Simulation summary

[DFT-PBEsol] CoNiGeSi in Pm, -0.5% biaxial strain in the (001) plane: volume = 12.2 Å³/atom
[HSE06+D3] Zr₄N₄BrClI₂ in Ama2, orthorhombic: volume = 23.2 Å³/atom
[DFT (r2SCAN)] Ru4NiCu3Al8 in Amm2: volume = 13.0 Å³/atom
[rVV10] C₁₀H₁₄O₄Ni in P1̄, triclinic: volume = 8.7 Å³/atom